{"compound": "Cs3 Na3 Sb2", "space_group": "P3m1, #156", "system": "same cell size and shape as Cs3Na3Bi2", "method": "r²SCAN", "calculated min. direct gap [eV]": 0.456}
{"compound": "Ca3CoO", "space_group": "Pm-3m", "system": "spins parallel", "method": "GGA-PBEsol", "calculated E_gap [eV]": 0.00}
{"compound": "Al3 As8 Ga3 In2", "space_group": "P3m1, #156", "system": "under biaxial strain of -0.8% in the (10-10) plane", "method": "HSE06", "c [Å]": 26.68, "ρ_calc [g/cm³]": 4.853, "mean NN distance [Å]": 2.468, "smallest first-neighbour distance of aluminum [Å]": 2.456, "largest Al–ligand distance in the first coordination shell [Å]": 2.482}
{"compound": "Br2 I1 Si1", "space_group": "C2/m, #12", "system": "same cell size and shape as GeIBr2", "method": "rev-vdW-DF2", "calculated E_gap [eV]": 3.05}